First-principles data

Compound, Symmetry, Case, Functional, Remark, Result
cubic ZnTe, F-43m, "1/2[1-10](111) slip, shuffle-type slip, both in-plane axes shortened by 2%", r²SCAN, not checked against measurements, unstable stacking fault energy (relaxed only along the normal) 748 mJ/m²; fraction of the slip at the energy's maximum (relaxed only along the normal) 0.5; greatest restoring stress (relaxed only along the normal) 5.96 GPa
Al2O3, R-3c, "slip by 1/3[20-2-1] on (01-12), between atomic planes 1.35 Å apart", HSE06 on r2SCAN geometries, not checked against measurements, unstable stacking fault energy (relaxed only along the normal) 4396 mJ/m²
hexagonal InP, P6_3mc, "shear displacement by [0001] across the (10-10) plane, interplanar spacing 2.41 Å at the slip plane", HSE06 on r2SCAN geometries, not checked against measurements; the cell has little or no gap; the true top may lie between two points, unstable stacking fault energy (relaxed only along the normal) 1577 mJ/m²
hexagonal GaP, P6_3mc, "1/3[-1-123](11-22) slip, interplanar spacing 1.23 Å at the slip plane", HSE06 on r2SCAN geometries, not checked against measurements, unstable stacking fault energy (relaxed only along the normal) 2139 mJ/m²
cubic AlAs, F-43m, "1/2[1-10](111) slip, shuffle-type slip, both in-plane axes shortened by 2%", LDA on r2SCAN geometries, not checked against measurements, unstable stacking fault energy (also relaxed sideways) 861 mJ/m²
SiC, P63mc, "slip by 1/3[-1-123] on (11-22), between atomic planes 0.99 Å apart", r²SCAN, not checked against measurements, unstable stacking fault energy (also relaxed sideways) 5080 mJ/m²; fraction of the slip at the energy's maximum (also relaxed sideways) 0.75
tetragonal Sn, I4_1/amd, 1/2[1-11](011) slip, RPBE on r2SCAN geometries, not checked against measurements, unstable stacking fault energy (relaxed only along the normal) 236 mJ/m²
PtAl2, Fm-3m, "slip by 1/2[1-10] on (111), between atomic planes 0.85 Å apart, between its closer planes", PBEsol on r2SCAN geometries, not checked against measurements, unstable stacking fault energy (relaxed only along the normal) 2283 mJ/m²
cubic Si, Fd-3m, "1/2[1-10](111) slip, shuffle set, n = 2×10²⁰ cm⁻³", HSE06 on r2SCAN geometries, not checked against measurements; the cell has little or no gap, unstable stacking fault energy (also relaxed sideways) 1771 mJ/m²
tetragonal TaAl3, I4/mmm, "1/2[11-1](112) slip, interplanar spacing 2.29 Å at the slip plane", RPBE on r2SCAN geometries, not checked against measurements, unstable stacking fault energy (relaxed only along the normal) 1634 mJ/m²
ZnS, F-43m, slip by 1/2[1-10] on (110), HSE06 on r2SCAN geometries, not checked against measurements, unstable stacking fault energy (relaxed only along the normal) 1139 mJ/m²
hexagonal InAs, P6_3mc, "1/3[-1-123](11-22) slip, interplanar spacing 1.38 Å at the slip plane", LDA on r2SCAN geometries, not checked against measurements, unstable stacking fault energy (relaxed only along the normal) 1421 mJ/m²
AlSb, F-43m, "slip by 1/6[11-2] on (111), in the glide set, under 2% tensile biaxial strain in the plane", PBEsol on r2SCAN geometries, not checked against measurements, unstable stacking fault energy (relaxed only along the normal) 1022 mJ/m²; fault energy after the whole slip (relaxed only along the normal) 31.3 mJ/m²
hexagonal AlN, P6_3mc, "1/3[-12-10](10-10) slip, interlayer gap 1.78 Å at the cut, equibiaxial tensile strain of 2% within the slip plane", LDA on r2SCAN geometries, not checked against measurements, unstable stacking fault energy (relaxed only along the normal) 2815 mJ/m²
cubic BAs, F-43m, "1/2[1-10](111) slip, shuffle-set slip, ε_zz = −3% (z along the slip-plane normal), with the work term for the corresponding constant stress", LDA on r2SCAN geometries, not checked against measurements, unstable stacking fault energy (relaxed only along the normal) 3226 mJ/m²
cubic Ta, Im-3m, shear displacement by [001] across the (110) plane, LDA on r2SCAN geometries, not checked against measurements, unstable stacking fault energy (relaxed only along the normal) 1713 mJ/m²
cubic TiN, Fm-3m, "1/2[1-10](110) slip, biaxially compressed by 2% in the plane", PBEsol on r2SCAN geometries, not checked against measurements, unstable stacking fault energy (relaxed only along the normal) 1644 mJ/m²
cubic NiAl, Pm-3m, shear displacement by [001] across the (100) plane, LDA on r2SCAN geometries, not checked against measurements, unstable stacking fault energy (relaxed only along the normal) 1561 mJ/m²
cubic CaF2, Fm-3m, "shear displacement by [100] across the (001) plane, interplanar spacing 1.36 Å at the slip plane", LDA on r2SCAN geometries, not checked against measurements, unstable stacking fault energy (relaxed only along the normal) 999 mJ/m²
cubic RuTi, Pm-3m, shear displacement by [001] across the (110) plane, PBEsol on r2SCAN geometries, not checked against measurements, unstable stacking fault energy (relaxed only along the normal) 2182 mJ/m²
hexagonal TaSi2, P6_222, "1/3[11-20](0001) slip, interplanar spacing 2.19 Å at the slip plane", r²SCAN, not checked against measurements, unstable stacking fault energy (relaxed only along the normal) 2248 mJ/m²; fraction of the slip at the energy's maximum (relaxed only along the normal) 0.25; greatest restoring stress (relaxed only along the normal) 27.13 GPa
cubic BP, F-43m, "1/6[11-2](111) slip, glide-set slip", HSE06 on r2SCAN geometries, not checked against measurements, unstable stacking fault energy (relaxed only along the normal) 3059 mJ/m²; fault energy after the whole slip (relaxed only along the normal) 73.3 mJ/m²
hexagonal Zr, P6_3/mmc, 1/3[1-100](0001) slip, r²SCAN, not checked against measurements, unstable stacking fault energy (relaxed only along the normal) 356 mJ/m²; fraction of the slip at the energy's maximum (relaxed only along the normal) 0.7; greatest restoring stress (relaxed only along the normal) 4.04 GPa; fault energy after the whole slip (relaxed only along the normal) 286 mJ/m²
tetragonal MoSi2, I4/mmm, "1/2[1-11](110) slip, interplanar spacing at the slip plane 2.20 Å, 3% compressive strain normal to the slip plane, work against the constant normal stress included", r²SCAN, not checked against measurements, unstable stacking fault energy (relaxed only along the normal) 2767 mJ/m²; fraction of the slip at the energy's maximum (relaxed only along the normal) 0.25; greatest restoring stress (relaxed only along the normal) 38.27 GPa